We ran r2SCAN+rVV10 on Cs3SrBr5 (No. 15) (temperature: 200) and found that its 4ph scattering rate Γ_4ph normalised by the total rate for heat-carrying modes at 200 K (BTE with r2SCAN force constants) is 13 % and its r2SCAN BTE mean free path Λ_50 at 50% thermal conductivity accumulation at 200 K is 10.8 nm.